formula  case  functional  remark  Fermi level position above the Si0.25Ge0.75 VBM where the stable charge state changes between 0 and -1 [eV]  Fermi level position above the Si0.25Ge0.75 VBM where the stable charge state changes between 0 and -2 [eV]  Fermi level position above the Si0.25Ge0.75 VBM where the stable charge state changes between -1 and -2 [eV]
regular Si-Si bond with added NH near the interface of SiO2 on relaxed Si0.25Ge0.75(001)  in the Si0.25Ge0.75, 0.7 Å away from interface 2  r²SCAN  one site in one model; one charge is only metastable; a lower structure may be missing; its rebonding leaves an atom further out short of a bond; the same calculation in HSE06 missed its lab check  1.92  1.30  0.69